{"formula": "anti-bixbyite trizinc dinitride(111) surface", "case": "terminated by 3 Zn, with 6 Zn, 3 Zn and 6 N beneath", "xc": "DFT (r2SCAN)", "calculated surface band gap [eV]": 0.12}
{"formula": "iron(III) titanate (Fe2TiO5)", "sg": "No. 63", "case": "(100) face, terminated by half a layer of Fe2TiO5, with Fe2TiO5 beneath", "xc": "r2SCAN+U", "calculated surface band gap [eV]": 2.24}
{"formula": "mercury hydroxyfluoride (Hg(OH)F)", "sg": "No. 19", "case": "(001) face, OHF-terminated, with Hg beneath", "xc": "DFT (r2SCAN)", "calculated surface band gap [eV]": 1.72}
{"formula": "neodymium metaphosphate (NdP3O9)", "sg": "No. 20", "case": "(110) face, NdO-terminated, with 2 O beneath", "xc": "DFT (r2SCAN)", "remark": "4f levels left out", "calculated surface band gap [eV]": 5.31}
{"formula": "silver chromium thiophosphate (AgCrP2S6)", "sg": "No. 13", "case": "(010) face, Ag-terminated, with 2 S beneath", "xc": "r2SCAN+rVV10", "calculated surface band gap [eV]": 1.49}
{"formula": "X2-yttrium oxyorthosilicate(001) surface", "case": "Y-terminated, with O and O beneath", "xc": "DFT (r2SCAN)", "calculated surface band gap [eV]": 4.63}
{"formula": "Ba2P7Cl(010) surface", "sg": "No. 11", "case": "terminated by half a layer of P, with P, Ba2P3Cl, P, 2 P and P beneath", "xc": "r2SCAN+rVV10", "calculated surface band gap [eV]": 1.60}
{"formula": "dirubidium chromate (Rb2CrO4)", "sg": "No. 62", "case": "(010) face, O-terminated, with Rb2CrO2 beneath", "xc": "DFT (r2SCAN)", "calculated surface band gap [eV]": 3.10}